oxygen interstitial near the heterointerface of an amorphous HfO2 film on amorphous In2O3 (1.0 Å from interface 1 in the amorphous In2O3 layer, with 1 Hf and 2 In nearest neighbors at charge +2 versus 2 Hf and 2 In at charge -2) was studied in r2SCAN (remark: one site in one model; the glass itself may hold the carrier; the defect moves or rebonds away from this site; not converged with the cell's size; its depth differs with its charge; the same calculation in HSE06 missed its lab check), where its E_t − E_v (0/-2), a-In2O3 equals 0.85 eV.